DFT results

Crystal; Symmetry; System; Method; Result
cubic NiAl; Pm3̄m, No. 221; vacancy-assisted Os migration, starting from Os on Al's site and a vacancy of Al, whose lowest pair has Os moved to Ni's site; r2SCAN; "Bader charge of Os (at the transition state) -1.10 e; magnetic moment of Os (at the transition state) 0 μB; relaxation volume (at the transition state) 1.1 Å³; shortest Os-Ni distance (at the transition state) 2.48 Å; shortest Os-Al distance (at the transition state) 2.66 Å"
cubic TaC; Fm3̄m, No. 225; vacancy-assisted Os migration, on Ta's site, paired with a vacancy of Ta; r2SCAN; "Bader charge of Os (at the transition state) 0.55 e; magnetic moment of Os (at the transition state) 0 μB; relaxation volume (at the transition state) 5.1 Å³; shortest Os-C distance (at the transition state) 2.01 Å"